First-principles data

* aqueous cleavage of the Si-C bond of Si(OH)2-CH2 in the ring Si(OH)2CH2(SiH2CH2) (a cluster model of SiC or SiCO) by water, direct pathway with no adduct intermediate, in pure water, 3 extra water molecules treated explicitly: DLPNO-CCSD(T)/CBS//B3LYP-D4 plus ωB97M-V/SMD solvation (remark: this method missed its lab check) relative Gibbs energy of the pre-reactive complex (25 °C, separated reactants as zero) 16.2 kJ mol⁻¹, Gibbs free energy of activation from the separated reactants, Si–O forming, Si–C breaking, 4 H transferred, T = 25 °C 130.9 kJ mol⁻¹, Gibbs free energy of the product complex relative to the separated reactants at 25 °C -146.8 kJ mol⁻¹
* amorphous Ga-Zn oxide (Ga:Zn = 2:1), Ga atom (bonded to 4 O; 3.42 Å from the defect) at an O vacancy (charge +2; the missing O was bonded to 2 Ga and 1 Zn; nearest metals Ga at 2.3 Å, Zn at 2.3 Å, Ga at 2.4 Å, Ga at 3.1 Å and Ga at 3.4 Å): LAK on r²SCAN geometries (remark: such values missed their lab check; a learned potential made the glass) ⁷¹Ga quadrupole coupling C_Q (eQV_zz/h) 17.4 MHz
* HfN (Fm-3m), Sc migration by the vacancy mechanism, on Hf's site, paired with a vacancy of Hf: PBEsol on r²SCAN geometries (remark: not checked against measurements) solute–vacancy binding energy (positive = attractive) 0.00 eV
* monoclinic hafnium(IV) oxide, Ca substitutional on Hf neighboring a Sn substitutional on Hf, defect charge of -2: r2SCAN (remark: such values missed their lab check) initial-state chemical shift of the oxygen 1s binding energy for one atom 4.3 Å from the centre of the defect, referenced to the perfect lattice -0.82 eV
* MgF₂ bulk (P42/mnm), etch reaction MgF2(s) + Htfac(g) → MgF(tfac)(g) + HF(g) (tfac = trifluoroacetylacetonate): RPBE//r²SCAN+rVV10 (remark: only r2SCAN+rVV10 has a lab check's verdict) ΔE_rxn per atom removed (overall reaction) 2.37 eV
* LaCl3(10-10), top La atom (originally bonded to 8 Cl) carrying 2 OCH3 (the surface has 2 Cl fewer), 1.96 nm² cell: r²SCAN+rVV10 Bader atomic charge of La 2.17 e, sum of the Bader charges of the ligands -1.39 e, Δz of the La atom (positive outward) -0.10 angstrom, minimum La-surface bond length 2.88 angstrom, number of surface bonds retained by the La atom 6
* Sn_Si near the Si₄O₅N₂/Si(001) interface, d = 1.2 Å from interface 2 into a-Si₄O₅N₂, first shell 1 N / 3 O: HSE06 (remark: one site in one model) net spin polarization N↑ − N↓ in charge state -1 1 μ_B, minimum bond length at the Sn atom (Sn–O bond), charge state -1 1.992 angstrom, IAO charge on the tin atom (q = -1) 1.30 e, Hirshfeld spin on the main spin-bearing atom, Sn, q = -1 0.51 μ_B
* NiSi (Pnma), Os on Ni's site: PBEsol on r²SCAN geometries (remark: not checked against measurements) heat of solution of osmium (references: bulk Os and bulk Ni) 0.63 eV
* Ru (P63/mmc), Mg on Ru's site, 96-site supercell: r2SCAN second-highest elastic dipole eigenvalue 3.5 eV, largest principal component of the elastic dipole tensor P 8.2 eV
* O vacancy–H complex near the amorphous Al₂O₃/bixbyite In₂O₃(001) interface, d_int = 0.0 Å (in a-Al₂O₃, from interface #2): HSE06 (remark: one site in one model; includes a wider rearrangement of the stack; a lower structure may be missing; the passivant doesn't stay bonded at the defect; not checked against measurements) energy needed to detach the bound H as a free atom when EF lies at the bixbyite In₂O₃ valence band maximum (VBM) 5.40 eV, binding energy with respect to free atomic hydrogen for a mid-gap Fermi level in bixbyite-type In₂O₃ (positive means favourable) 4.10 eV
* clean Co(0001) surface, Cl atom (in Cl4W; bonded to W, and to Co of the surface; one of 2 alike) of reacted WCl6 (split into Cl4W (on Co) and 2 × Cl (on Co)), at a coverage of 1.19/nm²: r²SCAN ΔSCF on r²SCAN+rVV10 geometries (remark: its lab check passed, but had no case like this; other products may be lower) Cl 2p3/2 BE (vs. EF, one-point calibration to experiment) 198.39 eV
* bare (1̄11) surface of monoclinic ZrO₂, Si atom (bonded to 2 H and I, and to O of the surface) of intact adsorbed SiH2I2, at a coverage of 0.75/nm²: PBEsol ΔSCF on r²SCAN+rVV10 geometries (remark: its lab check passed, but had no case like this; partly dissociated, with a bond stretched by over 18%; at best metastable, as a reacted form is lower) Si 2p3/2 binding energy (referenced to the vacuum level of the adsorbate-free surface, calibrated to one measured line) 106.63 eV